Calculated properties

Task: estimate the hybrid DFT (HSE06) result for α-NaAlO2 (space group R-3m).
Answer: formation enthalpy -2.63 eV per atom
When NaAlO2 (Pna21) is measured, the formation enthalpy is -1135.1 kJ/mol (298 K).

Task: estimate the DFT (r2SCAN) result for KNi3HgS2 (space group R-3m).
Answer: formation enthalpy -0.52 eV per atom

Task: estimate the r2SCAN+rVV10 result for PdZrS$_{2}$ (space group #156).
Answer: formation enthalpy -1.27 eV per atom

Task: estimate the r2SCAN+rVV10 result for MgHgP$_{2}$S$_{6}$ (space group #146).
Answer: formation enthalpy -0.59 eV per atom